tetragonal YCuP2 (P4/nmm) (r2SCAN-relaxed structure) was studied in HSE06 hybrid DFT, where its average Fermi velocity equals 12.5 ×10⁵ m/s.

Within r2SCAN meta-GGA, L21 Ni2HfAl (r2SCAN-relaxed structure) is found to have an average Fermi velocity of 4.37 ×10⁵ m/s.

Within HSE06 hybrid DFT, hexagonal YCuSi (P63/mmc) (r2SCAN-relaxed structure) is found to have an average Fermi velocity of 5.26 ×10⁵ m/s.

Within r2SCAN meta-GGA, orthorhombic Rh3Te2 (Cmcm) (after r2SCAN structural relaxation, unit cell with a < c < b) is found to have an average Fermi velocity of 4.63 ×10⁵ m/s.